Calculated properties

Compound & Space group & Case & Functional & Result \\
\hline
orthorhombic Ba$_{2}$Bi$_{3}$ & #71 & -1% biaxial strain parallel to (001) & DFT-r2SCAN & longest Ba bond length in the first coordination shell 3.705 Å; ε$_{⊥}$ (normal to the (001) plane) 0.462 % \\
BaSiP2O8 & C2/m & at 6 GPa & DFT-r2SCAN & longest Ba bond length in the first coordination shell 2.907 Å; volumetric strain -6.689 % \\